Computed values

Crystal	Case	Functional	Remark	Result
Q³ α-cristobalite SiO₂(101) surface (4.9 SiOH nm⁻²)	band of the symmetric N-C stretch of CH2 bonded to C and N (mixed with the rock of CH3 bonded to C; C-C stretch of CH3 bonded to C; one mode per cell) at the reacting site after the step O-H* + Hf(NEt2)4 → O-Hf(NEt2)3* + HNEt2, 1.6 nm² cell	PBEsol	not checked against measurements; the product may have lower forms; rough, from few k-points	infrared intensity (per cell, summed over both in-plane directions) 52 km/mol
β-Si3N4(0001) with 6.0 NH2 and 6.0 NH per nm²	band of the antisymmetric C-H stretch of CH3 bonded to C (2 modes per cell) at the reacting site after the step N-H* + Si(nPr)(OMe)3 → N-Si(nPr)(OMe)2* + MeOH, 1.5 nm² cell	r²SCAN+rVV10	not checked against measurements; the product may have lower forms	infrared intensity (per cell, field normal to the surface) 34 km/mol